First-principles data

* SrCaMg4Sb4 in #12: HSE03 calculated band gap 1.3 eV
* HfZrCN in #156: RPBE density of electronic states g(E) within roughly 0.2 eV on either side of the Fermi level 0.320 states/eV per atom, average band velocity magnitude at EF 5.095 10⁵ m/s
* Zn2AuGe in F-43m: DFT-PBEsol V/N 16 Å³/atom
* Mg3ZnO4 in #221: PET-MAD-S 1.6 (machine-learned potential) V/N 9 Å³/atom
* NaNCO in #160, under 2.5 GPa pressure: SCAN (remark: doubtful: the cell isn't fully relaxed) hole effective mass (harmonic mean over directions) 2.081 m_e
* ScIn2AlN4 in #65: DFT (LDA) E_f -0.9 eV per atom
* purple plague (gold dialuminide), biaxial ε∥ = +1.6%, (110) plane: PBE+SOC density of electronic states g(E) within roughly 0.2 eV on either side of the Fermi level 0.289 states/eV per atom, average band velocity magnitude at EF 10.24 10⁵ m/s
* elemental lithium in #225: DFT-r2SCAN Hill-averaged Poisson ratio 0.321; vs experimental value: Li (Im-3m): Poisson's ratio = 0.362